Calculated properties

With r2SCAN+rVV10, we obtain for 2,2,6,6-tetramethyl-3,5-heptanedione (enol) adsorbed on amorphous HfO2 with 6.7 OH per nm² (coverage 0.42 per nm², intact) (remark: one small patch, and a learned potential made the glass) a d_min(O_ads-Hf_surf) of 2.19 Å, a shortest hydrogen-to-acceptor distance, O-H···O, with the H from the adsorbate of 1.42 Å, a largest O-H bond length change upon adsorption of 0.035 Å and a largest change in d(C–C) from the free to the adsorbed molecule of 0.012 Å.